First-principles data

DFT (PBEsol) gives ZnSnSe [P3m1, No. 156] a lowest optical phonon at the zone centre (negative if imaginary) of 56.87 cm⁻¹.